r²SCAN gives ordered Cd0.25Zn0.75S in R3m, rhombohedral (at 0.5 GPa) a lowest optical-branch frequency at the BZ center (negative for an imaginary mode) of 40.91 cm-1. mBEEF gives Ir6RuFe in Cmmm, orthorhombic (remark: not the ground state; doubtful) a volume per atom of 13.4 Å3/atom. GGA-PBEsol predicts that AlCu2 in I4/mmm, tetragonal (same cell size and shape as Au2Al) (remark: without LO-TO splitting) has a highest Γ-point phonon frequency of 152 cm-1. BEEF-vdW gives BiTi2SbAs2 in Cm, monoclinic a volume per atom of 20.4 Å3/atom. r²SCAN gives SrWF6 in P312 a density of 4.746 g cm⁻³, a mean nearest-neighbor separation of 2.024 Å, a unit-cell parameter a of 5.373 Å, a c of 5.394 Å and an avg. NN distance at the W site (6 neighbors) of 1.967 Å. HSE gives ZnPtRhY in F-43m, cubic a heat of formation of -0.90 eV atom⁻¹. LDA (VWN) gives Sc2Te in I4/mmm an average DOS within approximately ±0.2 eV of the Fermi level of 0.990 states/eV per atom. r²SCAN predicts that ZnRu2B2 in P4/mbm has a heat of formation of -0.19 eV atom⁻¹. LDA gives Ca2BaP2 in P-3m1, trigonal a heat of formation of -1.18 eV atom⁻¹. r2SCAN+D3(BJ)-ATM gives Ti3O in R-3c, rhombohedral a heat of formation of -1.55 eV atom⁻¹. PET-OMat-S (machine-learned potential) predicts that NiAu in P4/nmm (at 8 GPa) has a lowest optical-branch frequency at the BZ center (negative for an imaginary mode) of 82.05 cm-1. r2SCAN+D3(BJ)-ATM predicts that ZnAuSrBa in R3m, rhombohedral has an average DOS within approximately ±0.2 eV of the Fermi level of 0.861 states/eV per atom and an average Fermi velocity of 3.734 10⁵ m/s. r²SCAN gives Ca2AlIn3O8 in Pm a heat of formation of -2.42 eV atom⁻¹. MS1 gives Mg4P6Sb12S in I-43m, cubic a volume per atom of 32.3 Å3/atom. HSE predicts that CGe3Si6 in Imm2, orthorhombic has a heat of formation of 0.25 eV atom⁻¹. r²SCAN gives Ag2NaCsTe2 in P-3m1, trigonal an effective mass of electrons of 0.12 m_0.